## PdNi2InSb (P3m1)
DFT-PBEsol results
bulk modulus B: 141 GPa

## Sc2H2ClBr3 (P3m1), Te substitutional on Br (site 3 of 3), 1 out of 12
optB88-vdW results
remark: doubtful: the moment doesn't fit the electron count, so bands are partly filled on this k-mesh
net μ_spin per cell: 0.778 μ_B
largest atomic spin magnetic moment: 0.460 μ_B

## Nb2C (P-3m1), Cd substituting for Nb, 1 in 18
PET-OMAD-S (machine-learned potential) results
substitution energy E_sub: 2.8 eV

## NaBeP(11-20) surface (P6_3/mmc), 5.5 Å thick layer
hybrid DFT (HSE06) results
surface energy σ: 1.0 J m-2

## ZrPd2Cu, film with its surfaces parallel to the (100) planes, ~8 Å thick ({110} of the parent tetragonal lattice), outermost Cu replaced by Ag
DFT-PBEsol results
vacuum work function: 4.3 eV

## Ga3Al3P5As (P2), neutral As-on-P antisite defect (site 3 of 3), 24-atom simulation cell, with respect to the elemental phases
AM05 results
remark: doubtful: it includes the strain energy of another functional's geometry
formation enthalpy: 0.3 eV

## MgSc2Ir (Fm-3m)
HSE12s results
DOS within ~0.4 eV of EF: 0.586 states/eV per atom

## Nb6FeAs2(10-10) surface (P-62m), 18.3 Å thick layer
optB88-vdW results
DOS within ~0.2 eV of EF: 0.794 states/eV per atom